Calculated properties

With rev-vdW-DF2, we obtain for H2 adsorbed on the Si-terminated (011) surface of MnP-type RhSi (axes b < a < c) with 12.6 Si per nm² adsorbed beforehand (cell cross-section 1.58 nm^2) (remark: the search may have missed a lower arrangement of the layer) an internal H-H bond length of the adsorbate of 0.75 Å.